Q: What does HSE give for CuScSiTe₄ in I4̄?
A: The electron effective mass is 0.80 m_e.

Q: What does TM give for LiRhSe₂ in R3̄m?
A: The electron effective mass is 0.62 m_e.

Task: estimate the r²SCAN result for NaCu3TiS4 in P-43m.
Answer: electron effective mass 1.63 m_e

Task: estimate the GGA-PBEsol result for Cl₄Ga₂HgPb in C2/m.
Answer: electron effective mass 0.35 m_e

Q: What does HISS give for InLiSe₄Zn₂ in I4̄2m?
A: The electron effective mass is 0.19 m_e.

Q: What does r²SCAN give for Al₂Se₂SrTe₂ in Pnc2?
A: The electron effective mass is 0.42 m_e.

Q: What does N12 give for OSZn₂ in Pm?
A: The electron effective mass is 0.20 m_e.

Q: What does PBEsol+D3 give for Rb2CdGeSe4 in I-42m?
A: The electron effective mass is 0.60 m_e.

Task: estimate the HSE result for ordered Sn₀.₂₅Ge₀.₁₂₅Si₀.₆₂₅ in P4̄2m.
Answer: electron effective mass 0.14 m_e

Task: estimate the GGA-PBEsol result for RbLiSO4 in F-43m.
Answer: electron effective mass 0.60 m_e

Task: estimate the GGA-PBEsol result for ordered BaS₀.₂₅Se₀.₇₅ in P4/mmm (remark: doubtful).
Answer: electron effective mass 0.40 m_e

Task: estimate the DFT-LDA result for CdCsP in P6̄m2.
Answer: electron effective mass 0.07 m_e

Q: What does LDA (VWN) give for Ba₂CdO₃ in P3̄m1?
A: The electron effective mass is 0.34 m_e.

Q: What does r2SCAN+D3(BJ) give for Al₂Ge₂O₇ in C2/m?
A: The electron effective mass is 0.36 m_e.

Q: What does HSE give for CdF₆Th in Fm3̄m?
A: The electron effective mass is 0.69 m_e.

Task: estimate the r2SCAN+rVV10 result for CuAgS2C2O6F6 in R3.
Answer: electron effective mass 1.06 m_e